DFT results

formula & case & method & remark & result \\
\hline
Ru(101̄0) (clean surface) & inhibitor layer of aniline (bound by aniline → C6H6N* + ½ H2), 0.92 nm² supercell & rev-vdW-DF2//r²SCAN+rVV10 & r2SCAN+rVV10 missed its lab check on layers' densities and losses; its electronic state is in doubt; this form may be reached only by further steps & maximum coverage before sites run out or added molecules gain over 2.0 eV less than the first 3.3 molecules per nm² \\
bare TiN(100) surface & inhibitor layer of phenylphosphonic acid (bound by PhPO3H2 → PC6H6O3* + ½ H2), 1.78 nm² supercell & rev-vdW-DF2//r²SCAN+rVV10 & r2SCAN+rVV10 missed its lab check on layers' densities and losses; its electronic state is in doubt & maximum coverage before sites run out or added molecules gain over 2.0 eV less than the first 4.5 molecules per nm² \\
Mo(110) (clean surface) & inhibitor layer of iodoethane (bound by EtI → C2H5* + I*), 1.54 nm² supercell & optB88-vdW//r²SCAN+rVV10 & r2SCAN+rVV10 missed its lab check on layers' densities and losses & maximum coverage before sites run out or added molecules gain over 1.8 eV less than the first 2.6 molecules per nm² \\
amorphous HfO2 with 6.7 OH per nm² & inhibitor layer of benzoic acid (bound by PhCOOH + OH* → C7H5O2* + H2O), 1.19 nm² cell & optB88-vdW//r²SCAN+rVV10 & r2SCAN+rVV10 missed its lab check on layers' densities and losses; one patch of a glass that a learned potential made & maximum coverage before sites run out or added molecules gain over 1.0 eV less than the first 5.0 molecules per nm² \\
model of the native oxide film on cobalt, wurtzite CoO(0001) with bridging OH at a surface density of 5.7 nm⁻² & inhibitor layer of trimethoxy(propyl)silane (bound by Si(nPr)(OMe)3 + H* → SiC5H13O2* + CH4O), 1.40 nm² supercell & HSE06-D3(BJ)//r²SCAN+rVV10 & r2SCAN+rVV10 missed its lab check on layers' densities and losses & maximum coverage before sites run out or added molecules gain over 1.0 eV less than the first 2.8 molecules per nm² \\
Cu(111) (clean surface) & inhibitor layer of dichlorodimethylsilane (bound by SiMe2Cl2 → SiC2H6Cl* + Cl*), 1.48 nm² supercell & optB88-vdW//r²SCAN+rVV10 & r2SCAN+rVV10 missed its lab check on layers' densities and losses; this layer may not form & maximum coverage before sites run out or added molecules gain over 0.5 eV less than the first 2.0 molecules per nm² \\
Rh(111) (clean surface) & inhibitor layer of (dimethylamino)trimethylsilane (bound by SiMe3(NMe2) → SiC5H14N* + ½ H2), 0.99 nm² supercell & RPBE//r²SCAN+rVV10 & r2SCAN+rVV10 missed its lab check on layers' densities and losses; its electronic state is in doubt & maximum coverage before sites run out or added molecules gain over 1.0 eV less than the first 1.0 molecules per nm² \\
bare W(110) & inhibitor layer of benzenethiol (bound by PhSH → C6H5S* + ½ H2), 1.48 nm² cell & rev-vdW-DF2//r²SCAN+rVV10 & r2SCAN+rVV10 missed its lab check on layers' densities and losses & maximum coverage before sites run out or added molecules gain over 2.0 eV less than the first 2.0 molecules per nm² \\
amorphous MoO₃ with 4.1 × 10¹⁴ OH/cm² (model of Mo native oxide) & inhibitor layer of bis(dimethylamino)dimethylsilane (bound by SiMe2(NMe2)2 + H* → SiC4H12N* + C2H7N), 1.46 nm² supercell & optB88-vdW//r²SCAN+rVV10 & r2SCAN+rVV10 missed its lab check on layers' densities and losses; one patch of a glass that a learned potential made; this layer may not form & maximum coverage before sites run out or added molecules gain over 0.7 eV less than the first 2.0 molecules per nm² \\
bare TaN(100), cubic phase, distorted & inhibitor layer of bis(dimethylamino)dimethylsilane (bound by SiMe2(NMe2)2 → SiC4H12N* + C2H6N*), 1.54 nm² supercell & optB88-vdW//r²SCAN+rVV10 & r2SCAN+rVV10 missed its lab check on layers' densities and losses; its electronic state is in doubt & maximum coverage before sites run out or added molecules gain over 0.7 eV less than the first 1.3 molecules per nm² \\
GaN(0001) with 3/4 ML OH and 1/4 ML H₂O on the top-layer Ga atoms & inhibitor layer of aniline (bound by aniline + OH* → C6H6N* + H2O), 1.05 nm² supercell & ωB97M-V//r²SCAN+rVV10 & r2SCAN+rVV10 missed its lab check on layers' densities and losses; sensitive to the site; some protons have moved; the slab has a lower form; this layer may not form & maximum coverage before sites run out or added molecules gain over 0.5 eV less than the first 2.9 molecules per nm² \\
amorphous Al2O3 with 7.2 OH per nm² & inhibitor layer of trimethoxy(phenyl)silane (bound by SiPh(OMe)3 + H* → SiC8H11O2* + CH4O), 1.11 nm² cell & ωB97M-V//r²SCAN+rVV10 & r2SCAN+rVV10 missed its lab check on layers' densities and losses; one patch of a glass that a learned potential made; sensitive to the site; the full layer is bonded otherwise than a lone molecule; the slab has a lower form & maximum coverage before sites run out or added molecules gain over 0.7 eV less than the first 2.7 molecules per nm² \\